formula; symmetry; case; theory; remark; result
amorphous oxide of Ga and Zn in the atomic ratio 1:5; -; "Ga atom (bonded to 4 O; 3.02 Å from the defect) at interstitial H (charge -1; as a hydroxyl; nearest metals Zn at 2.5 Å, Zn at 2.5 Å, Zn at 2.8 Å, Zn at 2.9 Å and Ga at 3.0 Å)"; DFT-r2SCAN; "not checked against measurements; a learned potential made the glass; metals trap two of the electrons, and in HSE06 such forms are almost never as stable as charge +1; includes a lasting rearrangement of the glass; without the cell's charged background, about 0.2 eV higher per unit of positive charge; with the core hole its sign may differ"; "Ga 1s BE shift (initial state only) vs. mean Ga BE of the defect-free film 0.12 eV; initial-state Ga 1s core-level binding energy shift relative to the same atom in the defect-free structure 0.20 eV"
Nb3Al; Pm-3n, #223; freestanding 0.64 nm thick membrane with (111) surface orientation, made, 9-atomic-layer slab, Al termination on both surfaces, 300 K, current ∥ [10-1], atomic-sphere projection; DFT-r2SCAN; -; "fraction of the ballistic conductance carried by layer 1 from the top (Al) 1.1 %; fraction of the ballistic conductance carried by layer 2 from the top (Nb) 29.9 %; fraction of the ballistic conductance carried by layer 3 from the top (Al) 0.6 %; fraction of the ballistic conductance carried by layer 4 from the top (Nb) 18.3 %; fraction of the ballistic conductance carried by layer 5 from the top (Al) 0.2 %"
Co substituting for Ti at the coincidence interface of C54 TiSi2(001) with Ti-terminated TiN(111); -; solute coverage of one atom per 1.38 nm², surface unit cells matched 7:19, relative rotation 4.2°, -3.1% and -3.6% strain on TiN, a < b < c setting; DFT-r2SCAN; "not checked against measurements; an idealized interface, with no sites tried inside the TiN; the host has moments that may be an artifact; the interface was relaxed in a higher electronic state; the fracture surfaces are metastable; the conductor would break within itself first"; E_seg^surf for solute left on TiN after separation (reference: substitutional site in bulk TiSi2, negative if bound) -0.09 eV
amorphous SiO2 with 4.1 OH per nm²; -; "band of the skeletal bend at N bonded to two C and Hf (mixed with the skeletal bend at Hf bonded to N and four O; one mode per cell) at the reacting site after the step O-H* + (O)2Hf(NEtMe)2* → (O)3Hf(NEtMe)* + HNEtMe (earlier: Hf(NEtMe)4 binds at O-H and loses NEtMe as HNEtMe, then the grafted group loses NEtMe as HNEtMe to another O-H), 1.5 nm² cell"; DFT-PBEsol; "not checked against measurements; one small patch, and a learned potential made the glass; the product may have lower forms"; infrared intensity I⊥ (per cell, field perpendicular to the surface plane) 0.9 km/mol
amorphous In-Ga oxide (In:Ga = 1:2); -; "O atom (of a hydroxyl; neighbours Ga at 1.86 Å (which has 4 O), In at 2.26 Å (5 O); H at 0.986 Å; 0.99 Å from the defect) at interstitial H (charge -1; as a hydroxyl; nearest metals Ga at 2.4 Å, In at 2.7 Å, Ga at 2.8 Å, Ga at 3.1 Å and Ga at 3.2 Å)"; r²SCAN ΔSCF; "a learned potential made the glass; metals trap two of the electrons, and in HSE06 such forms are almost never as stable as charge +1; includes a lasting rearrangement of the glass; without the cell's charged background, about 0.2 eV higher per unit of positive charge"; O 1s binding energy relative to the average for oxygen in the defect-free film 0.66 eV
Ir at the coincidence interface of Cu(111) with bcc Ta(110); -; one solute atom per 0.78 nm², matched at 14:10 surface cells, rotated by 10.2°, Ta strained by 3.1% and -2.7%; RPBE; "the same calculation in r2SCAN missed its lab check; an idealized interface, with no sites tried inside the Ta; the conductor would break within itself first"; solute-induced change in the work of separation per solute atom in the Rice-Wang model, solute on the Cu side after fracture (negative = embrittling) 1.32 eV
Al3Zr; I4/mmm; free-standing 0.96 nm diameter [110] nanowire, D023 structure, 24 atoms per repeat, as Al18Zr6, 300 K, current along the wire; RPBE on rescaled r²SCAN geometries; "not checked against measurements; functionals differ widely on its moments; very sensitive to the Fermi level"; "conductance in the ballistic limit (Fermi energy shifted by -0.2 eV) 3.16 G₀; conductance in the ballistic limit (Fermi energy shifted by -0.1 eV) 1.58 G₀; conductance in the ballistic limit (Fermi energy shifted by +0.1 eV) 4.78 G₀; conductance in the ballistic limit (Fermi energy shifted by +0.2 eV) 3.53 G₀"
V_As near the interface of coherently strained Al0.25Ga0.75As on GaAs(001); -; 9.2 Å inside the GaAs layer from interface no. 1, 4-fold Ga coordination; HISS; "one site in one model; the defect moves or rebonds away from this site; not converged with the cell's size; the same calculation in HSE06 missed its lab check"; "effective Hubbard correlation energy U of the defect at charge -1 0.35 eV; effective Hubbard correlation energy U of the defect at charge -2 -0.45 eV"
monoclinic ZrO2; P21/c, #14; Ca-Cl pair (CaZr–ClO), charge -2, spin 1/2, on the O site with 3 Zr at a mean 2.09 Å, about C1 symmetry, nucleus: Zr with 7 O at 2.07 to 2.29 Å, 3.11 Å from the atom with the most spin; DFT-HSE06; "hardly checked against measurements for such a metal; much of the isotropic part may be the PAW potential's error; the isotropic part is numerically unsure by about 3 MHz; the orbital term is left out, and may be large; the isotropic part lacks core polarization"; "zirconium-91 principal hyperfine coupling (smallest in magnitude) 16.8 MHz; ⁹¹Zr principal hyperfine coupling constant of intermediate magnitude 35.0 MHz; ⁹¹Zr principal hyperfine coupling constant of largest magnitude 42.8 MHz"
Pt; Fm-3m, #225; F interstitial at the (111) coherent twin boundary; DFT-r2SCAN; not checked against measurements; ΔE_seg, most favourable site in the fault, negative values favouring segregation -0.700 eV
V_Si(H)_4 defect near the interface of a SiO2 overlayer on Si(001), model 2; -; in the silicon, 2.7 Å away from interface 1; DFT-HSE06; "one site in one model; includes a wider rearrangement of the stack; not checked against measurements"; "binding energy (positive if bound) relative to 4 separate atoms of interstitial H 7.0 Å into the Si (Fermi level at the VBM of Si) 5.03 eV; binding energy (positive if bound) relative to 4 separate atoms of interstitial H 7.0 Å into the Si (Fermi level at mid-gap of Si) 7.36 eV; binding energy (positive if bound) relative to 4 separate atoms of interstitial H 7.0 Å into the Si (Fermi level at the CBM of Si) 6.23 eV"
GaAs(110)-supported Re_4 cluster (bare support); -; non-reacted adsorption configuration; HSE06+D3(BJ)//r²SCAN+rVV10; "the same calculation in r2SCAN+rVV10 missed its lab check; may include a change of the surface itself; an atom lies within the surface; rests on an intact structure that is metastable against reacting with the surface; the flat form isn't level"; energy difference between heaped or upright and flat-lying structures (former minus latter) 1.10 eV